First-principles data

Task: estimate the DFT-r2SCAN result for Ir-193 Moessbauer spectrometry of Ca₃Ir₂Ge₄ (C2/m, no. 12).
Answer: quadrupolar splitting for Ir 1.74 mm/s, principal component of the electric field gradient at the iridium site 9.88 ×10²¹ V/m² and (V_xx − V_yy)/V_zz at the Ir site 0.96